Computed values

LAK on r²SCAN geometries run on amorphous In-Zn oxide (In:Zn = 1:3), Zn atom (bonded to 4 O; 3.50 Å from the defect) at interstitial H (charge +1; as a hydroxyl; nearest metals Zn at 2.3 Å, Zn at 2.4 Å, Zn at 2.4 Å, Zn at 2.6 Å and Zn at 2.6 Å) (remark: such values missed their lab check; a learned potential made the glass) finished: ⁶⁷Zn quadrupole coupling constant (C_Q) = -19.7 MHz
r2SCAN meta-GGA run on gallium(III) arsenide [#216], vacant As site at the Ga-core 90° Shockley partial dislocation, Burgers vector 1/6⟨112⟩, line along ⟨110⟩, glide plane (111), core structure: glide set, with the double-period reconstruction, one defect per 16.0 Å of line (remark: this method missed its lab check in Si; includes the potential of a charged line, which depends on the cell) finished: segregation energy to the dislocation with E_F at VBM + 0.21 eV, sign chosen so that positive means attraction = 1.62 eV, segregation energy to the dislocation with E_F at VBM + 0.82 eV, sign chosen so that positive means attraction = 1.25 eV
r2SCAN meta-GGA run on intermetallic Al2Y [#227], point defect O_i (remark: not checked against measurements) finished: E_f − E_f,min for O sites, Al-rich limit bounded by zero native defect formation energy = 0.00 eV, E_f − E_f,min for O sites, Y-rich limit bounded by zero native defect formation energy = 0.00 eV, defect formation energy relative to the lowest-energy O site, with chemical potentials halfway between their extremes = 0.00 eV
r2SCAN meta-GGA run on niobium metal [#229], Cu_Nb at the unstable stacking fault along the 1/2[1-11] slip path on (110) (remark: not checked against measurements) finished: segregation energy at the site closest to the fault plane (negative = bound) = -0.022 eV, change in fault energy per 1% of sites, estimated for a dilute random solid solution = 3.6 mJ/m²
harmonic transition-state theory on RPBE//rev-vdW-DF2 run on SiClCH2CHCH2* dissociation to CH2CHCH2* + SiCl* on NiSi2(111)-Si finished: log₁₀ of the forward rate constant k_f (s⁻¹) at 200 °C = 8.6, log₁₀ of the forward rate constant k_f (s⁻¹) at 300 °C = 9.6, log₁₀ of the forward rate constant k_f (s⁻¹) at 400 °C = 10.3, log10 of the backward rate constant in site⁻¹ s⁻¹ at 300 °C and unit coverages = 12.3
r²SCAN+rVV10 run on Si(100)-(2×1), with one H on each dimer atom, band of the symmetric Si-C stretch of CH3 bonded to Si (one mode per cell) at the reacting site after the step Si-H* + SiMe3(NMe2) → Si-SiMe3* + HNMe2, 1.2 nm² cell (remark: the product may have lower forms) finished: harmonic frequency = 626 cm⁻¹, harmonic band position after H → D exchange = 561 cm⁻¹
PBEsol (partly with r²SCAN force constants) + T-matrix run on zinc-blende AlP [F-43m], C on P's site, charge -1 (remark: not checked against measurements; the defect's scattering is probably a little low; a weak resonance can come from the cell's size) finished: frequency of resonant phonon scattering = 6.1 THz
HSE06 hybrid DFT run on N_O-H complex near the amorphous Al2O3/bixbyite In2O3(001) interface, 7.2 Å into the bixbyite In2O3 from interface 1 (remark: one site in one model; the passivant doesn't stay bonded at the defect; this method missed its lab check) finished: Fermi-contact term A_iso for N-14, atom of highest spin density, q = +3 = 28.1 MHz
r²SCAN on r²SCAN+rVV10 geometries run on α-cristobalite SiO2(101) slab with single (Q3) silanols at a coverage of 4.9 nm⁻², C atom (in C4H10AlO4; bonded to H, O and 2 C) of the adsorbed product of the step O-AlMe(OiPr)* + O3 → O-Al(OiPr)(CH2-OOOH)* (earlier: AlMe2(OiPr) monomer binds at O-H and loses Me as CH4), coverage 0.61 per nm² (remark: the product may have lower forms) finished: Q_Bader of C (ground state) = 0.56 e, final-state partial charge on C from Bader analysis, including the charge of the core hole = -0.55 e, screening electrons gained by the adsorbate with the core hole (Bader count, which overstates charge transfer) = 0.08
ωB97M-V/SMD//B3LYP-D4 run on process HF + InCl2(AsH2)(H2O) → AsH3 + InFCl2(H2O) in the aqueous phase, undissociated molecules at 1 mol/L in pure water, no explicit solvent (remark: checked against only a few measurements; the continuum hydrates HF too weakly) finished: change in Gibbs energy on reaction at 25 °C = 14.4 kJ/mol, change in electronic energy on reaction = 26.2 kJ/mol
r²SCAN-D4//ωB97X-D3(BJ) run on gas-phase ion-pair formation e⁻ + FeCpH(CO) → FeCpH⁻ + CO⁺ + e⁻ (remark: not checked against measurements) finished: thermochemical threshold at 0 K = 14.59 eV
LAK with a full core hole on r²SCAN geometries run on amorphous phase of In-Ga-Zn-O with 1:1:2 cation stoichiometry, O atom (neighbours Zn at 1.89 Å (which has 4 O), Zn at 1.93 Å (4 O), Zn at 2.04 Å (4 O), Zn at 2.40 Å (5 O)), defect-free, quenched sample 2, 1 eV broadening, energy scale calibrated to ZnO's measured peak (remark: not checked against measurements; a learned potential made the glass) finished: σ_peak (O K-edge absorption, 1st of 3 peaks) = 1.14 Mb, O K-edge XAS intensity at the top of peak 2 of 3 (as a cross section) = 0.48 Mb, σ_abs at the 3rd of 3 O K-edge peaks = 0.42 Mb
LAK on r²SCAN geometries run on amorphous InGaZnO4 of low density (5.53 g/cm³), In atom (bonded to 6 O at 2.06 to 2.60 Å), defect-free, quenched sample 2 (remark: such values missed their lab check, which had only other elements; a learned potential made the glass) finished: ¹¹⁵In quadrupolar coupling constant C_Q = -166 MHz
rev-vdW-DF2 run on the reaction Ru(PhEt)(chd)* → Ru(cyclo[CH2CHCHCHCHCH])(PhEt)* + H* on Ru(0001) precovered with 0.6 PhEt per nm², 1.59 nm² cell, PhEt: ethylbenzene, chd: 1,3-cyclohexadiene (remark: this method missed its lab check on clean surfaces' barriers; any barrier to entering the layer is left out) finished: transition-state energy relative to the gas-phase reactant = -0.61 eV
r²SCAN + T-matrix and Boltzmann transport run on bixbyite In2O3 [Ia-3], Fe on In's site, S6-symmetric In site, neutral, 5 unpaired electrons, 1e20 defects/cm³ (remark: this method missed its lab check; leaves out scattering by the defect's spin or reorientation) finished: decrease in the lattice contribution to the thermal conductivity at 300 K = 3.0 %, thermal resistivity increment ΔW (300 K) = 2.3 m K/kW
CCSD(T)//ωB97X-D3(BJ) run on the gas-phase dissociative electron attachment e⁻ + GaMe2(iPr) → GaMe(iPr)⁻ + CH3 (remark: not checked against measurements) finished: thermochemical threshold at 0 K = 2.11 eV
LAK on r²SCAN geometries run on amorphous In-Ga-Zn oxide (In:Ga:Zn = 2:3:1), O atom (neighbours Ga at 1.84 Å (which has 4 O), Ga at 1.84 Å (4 O), Zn at 2.21 Å (4 O); 2.7 Å from the defect) at an O vacancy holding one H (charge +1; as H on metal; the missing O was bonded to 1 In and 2 Ga; nearest metals Ga at 2.0 Å, In at 2.0 Å, Ga at 2.4 Å, Ga at 3.5 Å and Zn at 3.5 Å) (remark: such values missed their lab check; a learned potential made the glass) finished: ¹⁷O QCC (C_Q) = 4.42 MHz, electric-field-gradient (EFG) asymmetry η = 0.57
PBEsol ΔSCF on r²SCAN+rVV10 geometries run on hydroxylated α-Al2O3(0001), with 15.3 bridging OH per nm², Ta atom (bonded to 5 F, and to O of the surface) of intact adsorbed TaF5, coverage 0.73 per nm² (remark: its lab check passed, but had no case like this; its calibration, in a metal, may not carry over; a bond of the surface opens; less sure, as electrons probably drifted into a level that the hole pulls down; less sure for a transition metal in a compound) finished: Ta 4f7/2 binding energy (referenced to the vacuum level of the adsorbate-free surface, calibrated to one measured line) = 32.00 eV
ωB97M-V//ωB97X-D3(BJ) run on gaseous SnEt3Cl, name: chlorotriethyltin (remark: not checked against measurements) finished: vertical ionisation energy (VIE) = 9.30 eV, AIE = 8.44 eV, adiabatic electron affinity = 0.19 eV, VDE of the anion = 1.90 eV
PBE0-D3(BJ)//ωB97X-D3(BJ) run on gaseous GaH(NMe2)2, name: bis(dimethylamido)hydridogallium finished: vertical ionisation energy (VIE) = 7.36 eV
r2SCAN meta-GGA run on amorphous In-Ga oxide (In:Ga = 3:1), O atom (bonded to 3 In and 1 Ga; 2.82 Å from the defect) at an O vacancy holding one H (charge +1; as H on metal; the missing O was bonded to 3 In and 1 Ga; nearest metals In at 2.0 Å, In at 2.2 Å, In at 2.3 Å, Ga at 2.9 Å and In at 3.7 Å) (remark: such values missed their lab check; a learned potential made the glass) finished: ¹⁷O QCC (C_Q) = 2.87 MHz, electric-field-gradient (EFG) asymmetry η = 0.47
rev-vdW-DF2//r²SCAN+rVV10 run on bare hexagonal La2O3(0001), reaction MoO2Cl2 → MoO2Cl* + Cl* (dissociative adsorption), 1.20 nm² cell (remark: r2SCAN+rVV10 missed its lab check on barriers; a higher saddle may lie on the way; a lower path may exist; the saddle covers only a later part of the step) finished: activation energy from the adsorbed state = 0.46 eV, relative energy of the transition state (zero = separated reactants) = -1.75 eV, activation energy for the back reaction = 0.96 eV, overall barrier height, largest energy difference between any state and a later, higher one = 0.46 eV
r2SCAN meta-GGA run on tin arsenide (Sn4As3) [#166], r2SCAN structure (remark: without dispersion, so weakly bound layers or chains may lie too far apart) finished: ρλ along the a axis at constant λ = 16.3 ×10⁻¹⁶ Ω m², product of bulk resistivity and electron mean free path for current along c, with constant mean free path = 29.6 ×10⁻¹⁶ Ω m², resistivity-mean free path product ρλ in the constant-λ approximation (from the orientationally averaged conductivity) = 19.1 ×10⁻¹⁶ Ω m²
r2SCAN meta-GGA run on R3m InGaZnO4 with 25% of the In atoms replaced by W (3.1×10²¹ cm⁻³), crystal with Ga and Zn in separate layers, periodic array of neutral dopants, at the undoped r2SCAN lattice, no spin-orbit coupling (remark: not checked against measurements; one dopant per cell can't show mixed charge states; dopant states pin the Fermi level, so the carrier count is an estimate) finished: n/N_D = 0.21
a collision-limit estimate on PBE0-D3(BJ) with Lindemann falloff run on gas-phase reaction SiBr2 → SiBr + Br (remark: not checked against measurements) finished: log10 of an upper bound on the rate constant in s⁻¹ at 300 °C, in 100 Pa of N2 = -22.6
PBE0-D3(BJ) run on gaseous B(OH) finished: dipole moment of the molecule, μ = 3.05 D, HOMO eigenvalue = -7.08 eV, calculated ε_LUMO − ε_HOMO = 6.23 eV, zero-point vibrational energy (ZPVE) = 35.2 kJ/mol, standard molar entropy at 298 K = 219 J/(mol K), harmonic IR peak position of the most intense band = 3862 cm⁻¹
LDA on r²SCAN+rVV10 geometries run on m-ZrO2 (001) slab in vacuum (P21/c, 6 cation layers), at +1.5% biaxial strain, bare (remark: not checked against measurements) finished: surface energy per unit area (mean of both faces, relative to the equally strained crystal) = 1.85 J/m², ΔE vs. unstrained bulk m-phase (P21/c) = 573.7 meV per cation, energy of the corresponding bulk at the same strain with respect to unstrained monoclinic (P21/c) bulk = 42.1 meV per cation, absolute vacuum-level difference between the two surfaces = 0.00 eV
ωB97M-V//ωB97X-D3(BJ) run on gas-phase electron-impact dissociative ionization e + COCl2 → CCl2⁺ + O + 2e (remark: not checked against measurements) finished: thermochemical threshold at 0 K = 16.34 eV
DFT-LDA run on antimony-doped HfO2 in the polar Pca2_1 phase, Sb on 18.8% of cation sites with compensating V_O on 4.69% of O sites, stress-free, one quasi-random Hf26Sb6O61 cell, single domain, axis 1 the long one and 3 along the polarization as counted from fluorite (remark: not checked against measurements) finished: piezo coefficient d33 = -1.7 pm/V, piezo coefficient d31 = -3.3 pm/V, piezo coefficient d32 = -2.4 pm/V, piezo coefficient d15 = -5.6 pm/V, piezo coefficient d24 = 5.7 pm/V, d33,f (clamped film, along c) = -3.53 pm/V
r²SCAN ΔSCF on r²SCAN+rVV10 geometries run on gaseous acetic acid (AcOH), C atom (bonded to 2 O and C), isolated molecule finished: C 1s BE (vs. E_vac, one-point calibration to experiment) = 295.26 eV, E_B(C 1s) − E_B(C 1s of C bonded to 4 H in gas-phase CH4) = 4.42 eV, C 1s XPS shift due to initial-state effects, relative to C with 4 bonded H neighbors in CH4 vapor = 4.39 eV, core-hole screening part of the C 1s CLS relative to C coordinated to 4 H in an isolated CH4 molecule = 0.03 eV
PBE0-D3(BJ) on r²SCAN+rVV10 geometries run on vitreous HfAl2O5, reaction Al-O + H2O → Al-OH + H-O of one molecule with one Al-O bond, at one 1.75 Å bond picked as typical, with the attacked Al bonded to 4 O, and the leaving O to 1 Al and 2 Hf at angles of 96° and 126° to the bond (remark: barely checked against measurements; a learned potential made the glass; other bonds change too; probably about 0.2 eV too low, to judge by coupled cluster on molecules; the search is unsure in glasses with a metal; the attacked bond doesn't fully break; includes a lasting rearrangement of the glass) finished: reaction barrier measured from the free molecule and the empty glass = 1.49 eV
r2SCAN meta-GGA run on indium gallium oxide (amorphous, 1 In per 2 Ga), Ga atom (bonded to 5 O; 3.58 Å from the defect) at interstitial H (charge +1; as a hydroxyl; nearest metals Ga at 2.4 Å, Ga at 2.5 Å, In at 2.6 Å, In at 2.9 Å and In at 3.1 Å) (remark: such values missed their lab check; a learned potential made the glass) finished: ⁷¹Ga quadrupolar coupling constant C_Q = 24.6 MHz, electric-field-gradient (EFG) asymmetry η = 0.09